| compound | case | theory | remark | result |
|---|---|---|---|---|
| aqueous reaction Si(OH)3-NH2 + HF + HCl (Si–N cleavage, silicon nitride cluster model) | associative mechanism, 3 additional explicit waters, preformed etchant complex at 1 mol/L | LC-ωPBE-D3(BJ)/SMD//B3LYP-D4 | this method missed its lab check | Gibbs free energy of the reactant complex relative to the separated reactants at 25 °C -25.8 kJ mol⁻¹; Gibbs free energy of the first transition state (Si-F bond formation and H transfer) relative to the separated reactants at 25 °C -10.1 kJ mol⁻¹; ΔG of the adduct intermediate with respect to the separate reactants at 25 °C -52.4 kJ mol⁻¹; G(TS2) − G(separated reactants) for the Si–N bond-breaking step at 25 °C -29.0 kJ mol⁻¹; Gibbs free energy of the product complex relative to the separated reactants at 25 °C -107.5 kJ mol⁻¹ |
| Al-O bond breaking by HF(aq) plus H3O⁺(aq) in Al2O3 modeled as an AlF2(H2O)-OAl(OH)2(H2O) cluster | route starting with metal binding of the new group, in 1 M pre-associated etchant with 3 extra explicit solvent waters | PBE0-D3(BJ)/SMD//B3LYP-D4 | this method missed its lab check; includes the metal's uptake of water; the metal may hold too few waters; forms with a further bridge, which can be much lower, were left out | Gibbs free energy of the reactant complex relative to the separated reactants at 25 °C -42.4 kJ mol⁻¹; first transition-state free energy referenced to the reactants at infinite separation (aluminum–fluorine bond formation, 25 °C) -6.9 kJ mol⁻¹; free energy at 25 °C of the intermediate with the bond unbroken and a new non-aqua ligand on the metal centre, relative to the isolated reactants -65.7 kJ mol⁻¹; G(TS2) − G(separated reactants) for the Al–O bond-breaking step at 25 °C -27.5 kJ mol⁻¹; Gibbs free energy of the product complex relative to the separated reactants at 25 °C -48.2 kJ mol⁻¹ |
| aqueous Si-N bond scission in Si(NH2)F2-NH2 (a cluster representing silicon nitride) by HF in the presence of H3O⁺ | associative mechanism, 3 additional explicit waters, preformed etchant complex at 1 mol/L | PBE0-D3(BJ)/SMD//B3LYP-D4 | this method missed its lab check | Gibbs free energy of the reactant complex relative to the separated reactants at 25 °C 10.1 kJ mol⁻¹; relative Gibbs energy of intermediate 1 (adduct, 25 °C, separated reactants = 0) -54.7 kJ mol⁻¹; Gibbs free energy of the second intermediate (adduct) relative to the separated reactants at 25 °C -57.4 kJ mol⁻¹; ΔG(INT3, adduct) vs. separated reactants at 25 °C -82.8 kJ mol⁻¹; G_rel of the 3rd TS (Si-O bond-forming step, T = 25 °C, zero at separated reactants) -72.6 kJ mol⁻¹; ΔG_IM4 relative to the sum of the isolated reactants (adduct, T = 25 °C) -131.1 kJ mol⁻¹ |
| aqueous reaction in which HO2⁻ oxidizes the silicon–silicon bond of SiF2-Si on an edge of the hydrogen-capped ten-silicon cage representing the silicon (100) face | with 3 extra water molecules treated explicitly, 1 mol L⁻¹ etchant, oxidation via a multistep mechanism | PBE0-D3(BJ)/SMD//B3LYP-D4 | this method missed its lab check | Gibbs free energy of the reactant complex relative to the separated reactants at 25 °C 36.3 kJ mol⁻¹; ΔG of the adduct intermediate with respect to the separate reactants at 25 °C -33.8 kJ mol⁻¹; second transition-state free energy at 25 °C for silicon–oxygen bond formation with hydrogen transfer and cleavage of the Si–Si and O–O bonds, referenced to infinitely separated reactants -25.0 kJ mol⁻¹; Gibbs free energy of the product complex relative to the separated reactants at 25 °C -538.4 kJ mol⁻¹ |
| the aqueous cleavage of the Ge-O bond of GeH2(SiH3)-OH (a cluster model of SiGe) by H2O2 (keeping its O-O bond) | 3 further explicit waters, etchant at 1 mol/L, associative path | LC-ωPBE-D3(BJ)/SMD//B3LYP-D4 | this method missed its lab check | Gibbs free energy of the reactant complex relative to the separated reactants at 25 °C 22.1 kJ mol⁻¹; Gibbs activation energy ΔG‡ of TS1 measured from the separate reactants (2 H transfers with formation of the Ge-O bond, 25 °C) 90.8 kJ mol⁻¹; ΔG of the adduct intermediate with respect to the separate reactants at 25 °C 90.6 kJ mol⁻¹; ΔG‡ of TS2 (Ge–O scission with 2 H transfers, 25 °C) measured from the separated reactants 93.1 kJ mol⁻¹; Gibbs free energy of the product complex relative to the separated reactants at 25 °C 23.2 kJ mol⁻¹ |
| the aqueous cleavage of the B-F bond of [B(OH)2F-F]⁻ by OH⁻ | 3 further explicit waters, etchant at 1 mol/L, dissociative path | DLPNO-CCSD(T)/CBS//B3LYP-D4 plus ωB97M-V/SMD solvation | this method missed its lab check; continuum solvation is poor at so high a charge | Gibbs free energy of the reactant complex relative to the separated reactants at 25 °C 32.8 kJ mol⁻¹; Gibbs energy of the first transition state relative to the separated reactants (B-F breaks, 25 °C) 70.9 kJ/mol; ΔG(separated reactants → intermediate) for bond cleavage without replacement at 25 °C 37.7 kJ mol⁻¹; Gibbs free energy ΔG at 25 °C of the second transition state, in which the B–O bond forms and hydrogen is transferred, referenced to infinitely separated reactants 84.5 kJ mol⁻¹; Gibbs free energy of the product complex relative to the separated reactants at 25 °C 2.0 kJ mol⁻¹ |
| the aqueous cleavage of the B-N bond of B(OH)2-NHBH2 (a cluster model of boron nitride) by water (helped by H3PO4) | 3 further explicit waters, etchant at 1 mol/L, associative path | PBE0-D3(BJ)/SMD//B3LYP-D4 | this method missed its lab check | Gibbs free energy of the reactant complex relative to the separated reactants at 25 °C 19.0 kJ mol⁻¹; first transition-state free energy referenced to the reactants at infinite separation (boron–oxygen bond formation, 25 °C) 63.6 kJ mol⁻¹; relative Gibbs energy of intermediate 1 (adduct, 25 °C, separated reactants = 0) 58.3 kJ mol⁻¹; ΔG‡ of TS2 (2 H transfers) measured from the separated reactants at 25 °C 71.8 kJ mol⁻¹; Gibbs free energy of the second intermediate (adduct) relative to the separated reactants at 25 °C 55.4 kJ mol⁻¹; Gibbs free energy of the product complex relative to the separated reactants at 25 °C -13.6 kJ mol⁻¹ |
| the aqueous cleavage of the Ge-Si bond of Ge(SiH3)(OH)2-SiH3 (a cluster model of SiGe) by HF2⁻ | 3 further explicit waters, etchant at 1 mol/L, associative path | PBE0-D3(BJ)/SMD//B3LYP-D4 | this method missed its lab check | Gibbs free energy of the reactant complex relative to the separated reactants at 25 °C 16.0 kJ mol⁻¹; first transition-state free energy referenced to the reactants at infinite separation (germanium–fluorine bond formation, 25 °C) 53.1 kJ mol⁻¹; relative Gibbs energy of intermediate 1 (adduct, 25 °C, separated reactants = 0) 32.6 kJ mol⁻¹; G(TS2) − G(separated reactants) for the Ge–Si bond-breaking step at 25 °C 130.4 kJ mol⁻¹; free energy of intermediate 2, with the bond cleaved and a new group on the centre, relative to the isolated reactants at 25 °C 121.7 kJ mol⁻¹; free energy of the H-transfer transition state TS3 relative to the isolated reactants at 25 °C 124.1 kJ mol⁻¹ |
| reaction of the OH⁻ anion with Hf(OH)3–OHf(OH)3 (model compound for HfO2) that cleaves the Hf–O linkage in water | reactants plus 4 explicit H2O, etchant conc. 1 M, hydrolysis route | LC-ωPBE-D3(BJ)/SMD//B3LYP-D4 | this method missed its lab check; includes the metal's uptake of water; the metal may hold too few waters; forms with a further bridge, which can be much lower, were left out | Gibbs free energy of the reactant complex relative to the separated reactants at 25 °C -110.6 kJ mol⁻¹; ΔG(separated reactants → TS) at 25 °C for Hf–O rupture -56.2 kJ mol⁻¹; Gibbs free energy of the product complex relative to the separated reactants at 25 °C -92.7 kJ mol⁻¹ |
| the aqueous cleavage of the Si-Si bond of Si(OSiH3)(SiH3)(OH)-SiH3 (a cluster model of silicon with oxygen) by F⁻ | 3 further explicit waters, etchant at 1 mol/L, associative path | r2SCAN-D4/SMD//B3LYP-D4 | this method missed its lab check | Gibbs free energy of the reactant complex relative to the separated reactants at 25 °C 12.7 kJ mol⁻¹; first transition-state free energy referenced to the reactants at infinite separation (silicon–fluorine bond formation, 25 °C) 46.1 kJ mol⁻¹; ΔG of the adduct intermediate with respect to the separate reactants at 25 °C 23.8 kJ mol⁻¹; Gibbs free energy of TS2 (Si–Si cleavage and H transfer) relative to the separated reactants at 25 °C 45.0 kJ mol⁻¹; Gibbs free energy of the product complex relative to the separated reactants at 25 °C -84.2 kJ mol⁻¹ |
| aqueous cleavage of the Si-O bond of SiH(OH)2-OSiH3 (a cluster model of hydrogen silsesquioxane) by acid hydrolysis with H3O⁺ | associative pathway, 3 additional explicit waters, etchant concentration 1 mol/L | r2SCAN-D4/SMD//B3LYP-D4 | this method missed its lab check; probably too high, as the hydronium must stay beside the bond | Gibbs free energy of the reactant complex relative to the separated reactants at 25 °C 28.4 kJ mol⁻¹; Gibbs free energy of the first transition state (Si-O bond formation and H transfer) relative to the separated reactants at 25 °C 78.9 kJ mol⁻¹; ΔG of the adduct intermediate with respect to the separate reactants at 25 °C 78.5 kJ mol⁻¹; relative Gibbs energy of TS2 (Si-O cleavage and H transfer, 25 °C, separated reactants = 0) 76.6 kJ mol⁻¹; Gibbs free energy of the product complex relative to the separated reactants at 25 °C 41.5 kJ mol⁻¹ |
| aqueous Sc-O scission with F⁻ as the etching species (ScF2(H2O)-OSc(OH)2(H2O) cluster for Sc2O3) | with 3 extra explicit water molecules and 1 M etchant, route where the new group first attaches to the metal | LC-ωPBE-D3(BJ)/SMD//B3LYP-D4 | this method missed its lab check; includes the metal's uptake of water; the metal may hold too few waters; forms with a further bridge, which can be much lower, were left out | Gibbs free energy of the reactant complex relative to the separated reactants at 25 °C -45.6 kJ mol⁻¹; first transition-state free energy referenced to the reactants at infinite separation (scandium–fluorine bond formation, 25 °C) -22.8 kJ mol⁻¹; free energy at 25 °C of the intermediate with the bond unbroken and a new non-aqua ligand on the metal centre, relative to the isolated reactants -81.5 kJ mol⁻¹; G(TS2) − G(separated reactants) for the Sc–O bond-breaking step at 25 °C -30.2 kJ mol⁻¹; Gibbs free energy of the product complex relative to the separated reactants at 25 °C -50.0 kJ mol⁻¹ |
| Si–O bond cleavage by aqueous HF2⁻ at SiF2-O in the SiF2O(SiH2O) ring (a cluster model of strained SiO2) | associative pathway, 3 additional explicit waters, etchant concentration 1 mol/L | PBE0-D3(BJ)/SMD//B3LYP-D4 | this method missed its lab check | Gibbs free energy of the reactant complex relative to the separated reactants at 25 °C 29.7 kJ mol⁻¹; relative Gibbs energy of intermediate 1 (adduct, 25 °C, separated reactants = 0) -38.4 kJ mol⁻¹; ΔG‡ of TS2 (2 H transfers) measured from the separated reactants at 25 °C -36.7 kJ mol⁻¹; Gibbs free energy of the second intermediate (adduct) relative to the separated reactants at 25 °C -53.8 kJ mol⁻¹; Gibbs energy of the third transition state relative to the separated reactants (Si-F forms, Si-O breaks and 4 H transfers, 25 °C) -11.1 kJ/mol; Gibbs free energy of the product complex relative to the separated reactants at 25 °C -134.7 kJ mol⁻¹ |
| aqueous cleavage of the Si-C bond of Si(OH)3-CH2Cl (a cluster model of a low-k film, as made or after a plasma) by HF | associative pathway, 3 additional explicit waters, etchant concentration 1 mol/L | ωB97M-V/C-PCM//B3LYP-D4 | this method missed its lab check | Gibbs free energy of the reactant complex relative to the separated reactants at 25 °C 17.3 kJ mol⁻¹; Gibbs activation energy ΔG‡ of TS1 measured from the separate reactants (2 H transfers with formation of the Si-F bond, 25 °C) 70.7 kJ mol⁻¹; ΔG of the adduct intermediate with respect to the separate reactants at 25 °C 43.1 kJ mol⁻¹; ΔG‡ of TS2 for Si–C cleavage with 2 H transfers at 25 °C, measured from the separated reactants 150.4 kJ mol⁻¹; Gibbs free energy of the product complex relative to the separated reactants at 25 °C -102.1 kJ mol⁻¹ |
| aqueous cleavage of the Hf-O bond of HfF3-OSi(OH)3 (a cluster model of a silicate of Hf) by acid hydrolysis with H3O⁺ | reactants plus 3 explicit H2O, etchant conc. 1 M, hydrolysis route | ωB97M-V/C-PCM//B3LYP-D4 | this method missed its lab check; includes the metal's uptake of water; the metal may hold too few waters; forms with a further bridge, which can be much lower, were left out | Gibbs free energy of the reactant complex relative to the separated reactants at 25 °C -83.6 kJ mol⁻¹; ΔG(separated reactants → TS) at 25 °C for Hf–O rupture -52.5 kJ mol⁻¹; Gibbs free energy of the product complex relative to the separated reactants at 25 °C -88.2 kJ mol⁻¹ |
| aqueous cleavage of the Si-O bond of Si(CH3)3-OSi(OH)3 (a cluster model of a silylated oxide or low-k film) by HF with HCl | 3 additional explicit water molecules, 1 M preassociated etchant, direct pathway without adduct formation | ωB97M-V/C-PCM//B3LYP-D4 | this method missed its lab check | Gibbs free energy of the reactant complex relative to the separated reactants at 25 °C 18.7 kJ mol⁻¹; ΔG(25 °C) for separated reactants → TS (Si–O cleavage with Si–F formation and 2 H transfers) 91.1 kJ mol⁻¹; Gibbs free energy of the product complex relative to the separated reactants at 25 °C 13.4 kJ mol⁻¹ |
| the aqueous cleavage of the Al-O bond of AlF2(H2O)-OAl(OH)2(H2O) (a cluster model of Al2O3) by acid hydrolysis with H3O⁺ | 3 further explicit waters, etchant at 1 mol/L, hydrolysis | r2SCAN-D4/SMD//B3LYP-D4 | this method missed its lab check; includes the metal's uptake of water; the metal may hold too few waters; forms with a further bridge, which can be much lower, were left out | Gibbs free energy of the reactant complex relative to the separated reactants at 25 °C -44.3 kJ mol⁻¹; ΔG(separated reactants → TS) at 25 °C for Al–O rupture 7.6 kJ mol⁻¹; Gibbs free energy of the product complex relative to the separated reactants at 25 °C -21.7 kJ mol⁻¹ |
| the aqueous cleavage of the Si-N bond of Si(NH2)(OH)2-NHSiH3 (a cluster model of silicon nitride) by F⁻ | 3 further explicit waters, etchant at 1 mol/L, associative path | r2SCAN-D4/SMD//B3LYP-D4 | this method missed its lab check | Gibbs free energy of the reactant complex relative to the separated reactants at 25 °C 9.6 kJ mol⁻¹; first transition-state free energy referenced to the reactants at infinite separation (silicon–fluorine bond formation, 25 °C) 37.1 kJ mol⁻¹; relative Gibbs energy of intermediate 1 (adduct, 25 °C, separated reactants = 0) 28.6 kJ mol⁻¹; Gibbs free energy of the second transition state (H transfer) relative to the separated reactants at 25 °C 54.2 kJ mol⁻¹; Gibbs free energy of the second intermediate (adduct) relative to the separated reactants at 25 °C 47.6 kJ mol⁻¹; free energy of the H-transfer transition state TS3 relative to the isolated reactants at 25 °C 48.5 kJ mol⁻¹ |
| H3O⁺-mediated Si–O bond hydrolysis in Si(OH)F2–OSiH3 (SiO2 cluster model) in aqueous solution | associative pathway, 3 additional explicit waters, etchant concentration 1 mol/L | LC-ωPBE-D3(BJ)/SMD//B3LYP-D4 | this method missed its lab check; probably too high, as the hydronium must stay beside the bond | Gibbs free energy of the reactant complex relative to the separated reactants at 25 °C 36.3 kJ mol⁻¹; first transition-state free energy referenced to the reactants at infinite separation (silicon–oxygen bond formation, 25 °C) 61.6 kJ mol⁻¹; relative Gibbs energy of intermediate 1 (adduct, 25 °C, separated reactants = 0) 51.3 kJ mol⁻¹; Gibbs free energy of the second transition state (H transfer) relative to the separated reactants at 25 °C 71.5 kJ mol⁻¹; Gibbs free energy of the second intermediate (adduct) relative to the separated reactants at 25 °C 70.2 kJ mol⁻¹; ΔG(INT3, adduct) vs. separated reactants at 25 °C 67.2 kJ mol⁻¹ |
| aqueous cleavage of the Si-O bond of SiF2-O in the ring SiF2O(SiH2O)4 (a cluster model of SiO2) by OH⁻ | associative pathway, 3 additional explicit waters, etchant concentration 1 mol/L | ωB97M-V/C-PCM//B3LYP-D4 | this method missed its lab check | Gibbs free energy of the reactant complex relative to the separated reactants at 25 °C 35.2 kJ mol⁻¹; ΔG of the adduct intermediate with respect to the separate reactants at 25 °C -63.7 kJ mol⁻¹; G(TS2) − G(separated reactants) for the Si–O bond-breaking step at 25 °C -4.7 kJ mol⁻¹; Gibbs free energy of the product complex relative to the separated reactants at 25 °C -50.7 kJ mol⁻¹ |
| aqueous cleavage of the Si-O bond of SiH(SiH3)2-OH (a cluster model of silicon) by HF2⁻ | associative pathway, 3 additional explicit waters, etchant concentration 1 mol/L | ωB97M-V/SMD//B3LYP-D4 | this method missed its lab check | Gibbs free energy of the reactant complex relative to the separated reactants at 25 °C 22.1 kJ mol⁻¹; Gibbs activation energy ΔG‡ of TS1 measured from the separate reactants (2 H transfers with formation of the Si-F bond, 25 °C) 51.3 kJ mol⁻¹; ΔG of the adduct intermediate with respect to the separate reactants at 25 °C 33.8 kJ mol⁻¹; ΔG‡ of TS2 (Si–O scission with 2 H transfers, 25 °C) measured from the separated reactants 47.3 kJ mol⁻¹; Gibbs free energy of the product complex relative to the separated reactants at 25 °C -3.5 kJ mol⁻¹ |
| reaction in water in which HF, acting with HCl, cleaves the Si–O bond of a Si(OH)F2-OSiH3 cluster used to model SiO2 | associative mechanism, 3 additional explicit waters, preformed etchant complex at 1 mol/L | ωB97M-V/SMD//B3LYP-D4 | this method missed its lab check | Gibbs free energy of the reactant complex relative to the separated reactants at 25 °C 21.1 kJ mol⁻¹; Gibbs free energy of the first transition state (Si-F bond formation and H transfer) relative to the separated reactants at 25 °C 45.3 kJ mol⁻¹; ΔG of the adduct intermediate with respect to the separate reactants at 25 °C 24.6 kJ mol⁻¹; relative Gibbs energy of TS2 (Si-O cleavage and H transfer, 25 °C, separated reactants = 0) 39.1 kJ mol⁻¹; Gibbs free energy of the product complex relative to the separated reactants at 25 °C 16.4 kJ mol⁻¹ |
| Si–Ge bond oxidation in SiH2(OH)-Ge(SiH3)3 (SiGe model cluster) by aqueous HO2⁻ | with 3 extra water molecules treated explicitly, 1 mol L⁻¹ etchant, oxidation via a multistep mechanism | ωB97M-V/SMD//B3LYP-D4 | this method missed its lab check | Gibbs free energy of the reactant complex relative to the separated reactants at 25 °C -10.1 kJ mol⁻¹; first transition-state free energy referenced to the reactants at infinite separation (silicon–oxygen bond formation, 25 °C) 21.0 kJ mol⁻¹; ΔG of the adduct intermediate with respect to the separate reactants at 25 °C -12.8 kJ mol⁻¹; relative free energy ΔG of transition state 2 (H transfer accompanying Ge–O formation and rupture of Si–Ge and O–O) at 25 °C with the separated reactants taken as zero 7.3 kJ mol⁻¹; Gibbs free energy of the product complex relative to the separated reactants at 25 °C -440.5 kJ mol⁻¹ |
| cleavage of the Si–N bond of the silicon nitride cluster model SiF3-NH2 by H3PO4 in aqueous solution | associative pathway, 3 additional explicit waters, etchant concentration 1 mol/L | LC-ωPBE-D3(BJ)/SMD//B3LYP-D4 | this method missed its lab check | Gibbs free energy of the reactant complex relative to the separated reactants at 25 °C 31.0 kJ mol⁻¹; relative Gibbs energy of intermediate 1 (adduct, 25 °C, separated reactants = 0) 15.9 kJ mol⁻¹; Gibbs free energy of the second intermediate (adduct) relative to the separated reactants at 25 °C -41.1 kJ mol⁻¹; G_rel of the 3rd TS (Si-O bond-forming step, T = 25 °C, zero at separated reactants) -11.2 kJ mol⁻¹; ΔG(INT3, adduct) vs. separated reactants at 25 °C -60.1 kJ mol⁻¹; Gibbs energy of the fourth transition state relative to the separated reactants (Si-N breaks and 4 H transfers, 25 °C) 10.8 kJ/mol |
| splitting of Si(CH3)2(OH)–OSi(OH)3 (a cluster mimicking low-k organosilica) at the Si–O bond by HF under aqueous conditions | associative pathway, 3 additional explicit waters, etchant concentration 1 mol/L | PBE0-D3(BJ)/SMD//B3LYP-D4 | this method missed its lab check | Gibbs free energy of the reactant complex relative to the separated reactants at 25 °C 5.4 kJ mol⁻¹; first transition-state free energy referenced to the reactants at infinite separation (silicon–fluorine bond formation, 25 °C) 84.6 kJ mol⁻¹; ΔG of the adduct intermediate with respect to the separate reactants at 25 °C 69.8 kJ mol⁻¹; relative Gibbs energy of TS2 (Si-O cleavage and H transfer, 25 °C, separated reactants = 0) 78.0 kJ mol⁻¹; Gibbs free energy of the product complex relative to the separated reactants at 25 °C 5.8 kJ mol⁻¹ |
| aqueous HF + H3O⁺ etch step on SiN_x (cage cluster Si4(NH)6, Si-N bond broken at corner Si(NH2)-NH, other corners H-passivated) | 3 additional explicit water molecules, 1 M preassociated etchant, direct pathway without adduct formation | ωB97M-V/SMD//B3LYP-D4 | this method missed its lab check | Gibbs free energy of the reactant complex relative to the separated reactants at 25 °C -29.5 kJ mol⁻¹; ΔG(25 °C) for separated reactants → TS (Si–N cleavage with Si–F formation and 2 H transfers) -16.0 kJ mol⁻¹; Gibbs free energy of the product complex relative to the separated reactants at 25 °C -184.6 kJ mol⁻¹ |
| reaction of Si(NH2)(OH)2-NH2 (SiN cluster model) with liquid water to break the Si-N bond | 3 additional explicit water molecules, pure water, associative mechanism | r2SCAN-D4/SMD//B3LYP-D4 | this method missed its lab check | Gibbs free energy of the reactant complex relative to the separated reactants at 25 °C -0.6 kJ mol⁻¹; first transition-state free energy referenced to the reactants at infinite separation (silicon–oxygen bond formation, 25 °C) 44.4 kJ mol⁻¹; relative Gibbs energy of intermediate 1 (adduct, 25 °C, separated reactants = 0) 41.2 kJ mol⁻¹; Gibbs free energy of the second transition state (H transfer) relative to the separated reactants at 25 °C 38.3 kJ mol⁻¹; Gibbs free energy of the second intermediate (adduct) relative to the separated reactants at 25 °C 37.2 kJ mol⁻¹; ΔG(INT3, adduct) vs. separated reactants at 25 °C -16.1 kJ mol⁻¹ |
| aqueous cleavage of the Si-O bond of SiF-O at a corner of the cage Si4O6, whose other corners bear H (a cluster model of SiO2) by HF | associative pathway, 3 additional explicit waters, etchant concentration 1 mol/L | ωB97M-V/SMD//B3LYP-D4 | this method missed its lab check | Gibbs free energy of the reactant complex relative to the separated reactants at 25 °C 26.3 kJ mol⁻¹; Gibbs free energy of the first transition state (Si-F bond formation and H transfer) relative to the separated reactants at 25 °C 37.7 kJ mol⁻¹; ΔG of the adduct intermediate with respect to the separate reactants at 25 °C 5.5 kJ mol⁻¹; relative Gibbs energy of TS2 (Si-O cleavage and H transfer, 25 °C, separated reactants = 0) 7.7 kJ mol⁻¹; Gibbs free energy of the product complex relative to the separated reactants at 25 °C -54.6 kJ mol⁻¹ |
| aqueous cleavage of the Si-N bond of Si(OSi(OH)3)(OH)2-NHSiH3 (a cluster model of nitride with silica on it) by HF2⁻ | associative pathway, 3 additional explicit waters, etchant concentration 1 mol/L | PBE0-D3(BJ)/SMD//B3LYP-D4 | this method missed its lab check | Gibbs free energy of the reactant complex relative to the separated reactants at 25 °C 0.2 kJ mol⁻¹; first transition-state free energy referenced to the reactants at infinite separation (silicon–fluorine bond formation, 25 °C) 41.4 kJ mol⁻¹; relative Gibbs energy of intermediate 1 (adduct, 25 °C, separated reactants = 0) 18.8 kJ mol⁻¹; ΔG‡ of TS2 (2 H transfers) measured from the separated reactants at 25 °C 37.8 kJ mol⁻¹; Gibbs free energy of the second intermediate (adduct) relative to the separated reactants at 25 °C -13.5 kJ mol⁻¹; free energy of the third transition state (Si-N bond breaking) with respect to the isolated reactants at 25 °C 0.1 kJ mol⁻¹ |
| the aqueous cleavage of the Al-O bond of Al(OH)F(H2O)-OAl(OH)2(H2O) (a cluster model of Al2O3) by H3PO4 | 3 further explicit waters, etchant at 1 mol/L, a path on which the metal first binds the new group | PBE0-D3(BJ)/SMD//B3LYP-D4 | this method missed its lab check; includes the metal's uptake of water; the metal may hold too few waters; forms with a further bridge, which can be much lower, were left out | Gibbs free energy of the reactant complex relative to the separated reactants at 25 °C -31.4 kJ mol⁻¹; first transition-state free energy referenced to the reactants at infinite separation (aluminum–oxygen bond formation, 25 °C) -7.1 kJ mol⁻¹; free energy at 25 °C of the intermediate with the bond unbroken and a new non-aqua ligand on the metal centre, relative to the isolated reactants -66.6 kJ mol⁻¹; relative Gibbs energy of TS2 (Al-O cleavage and H transfer, 25 °C, separated reactants = 0) -22.8 kJ mol⁻¹; Gibbs free energy of the product complex relative to the separated reactants at 25 °C -43.1 kJ mol⁻¹ |
| aqueous oxidation of the Ge-H bond of GeH(GeH3)2-H (a cluster model of germanium) by H2O2 with HF | 3 more explicit waters, c(etchant) = 1 mol/L, etchant preassembled, oxidation in one step | ωB97M-V/C-PCM//B3LYP-D4 | this method missed its lab check | Gibbs free energy of the reactant complex relative to the separated reactants at 25 °C 43.2 kJ mol⁻¹; Gibbs free energy of the product complex relative to the separated reactants at 25 °C -330.1 kJ mol⁻¹ |
| Ge–Ge bond oxidation in Ge(GeH3)2(OH)-GeH3 (a germanium cluster model) by H2O2 in aqueous solution | etchant conc. 1 M, single-step oxidation, 3 added explicit H₂O | ωB97M-V/SMD//B3LYP-D4 | this method missed its lab check | Gibbs free energy of the reactant complex relative to the separated reactants at 25 °C 22.5 kJ mol⁻¹; Gibbs free energy of the product complex relative to the separated reactants at 25 °C -350.3 kJ mol⁻¹ |